TiPt$_{2}$SSe$_{5}$ (P3m1)
functional: rev-vdW-DF2
density of states N(E) averaged over approximately E$_{F}$ ± 0.4 eV: 0.234 states/eV per atom

Nb2BGe (P63/mmc), neutral Nb vacancy, 32-atom cell
functional: rMS-RPBEl
density of states N(E) averaged over approximately E$_{F}$ ± 0.4 eV: 0.443 states/eV per atom

1T-NbTe$_{2}$, $\mathrm{Sn_{Te}}$, with 5.56% tin
functional: r2SCAN+D3(BJ)
remark: doubtful: the cells may differ in a second way, such as a distortion that only some of them made, so their differences needn't come from the stated change
density of states N(E) averaged over approximately E$_{F}$ ± 0.4 eV: 0.460 states/eV per atom

Cu2CdAlTe4 (Fmm2)
functional: r2SCAN
density of states N(E) averaged over approximately E$_{F}$ ± 0.4 eV: 0.503 states/eV per atom

Sc$_{5}$Co$_{2}$Te (Fmmm)
functional: vdW-DF3-opt2
density of states N(E) averaged over approximately E$_{F}$ ± 0.4 eV: 0.979 states/eV per atom

Ti$_{3}$O$_{4}$ (I4/mmm)
functional: r2SCAN
density of states N(E) averaged over approximately E$_{F}$ ± 0.4 eV: 0.360 states/eV per atom

Mg$_{9}$In$_{4}$ (I4/m), $\mathrm{Mg_{In}}^{0}$, periodic cell with 39 atoms
functional: v2-sregTM
density of states N(E) averaged over approximately E$_{F}$ ± 0.4 eV: 0.395 states/eV per atom

In$_{3}$Se$_{4}$ (R-3m), $\mathrm{Ag_{In}}$ (3-fold site), 1 out of 12
functional: BEEF-vdW
density of states N(E) averaged over approximately E$_{F}$ ± 0.4 eV: 0.199 states/eV per atom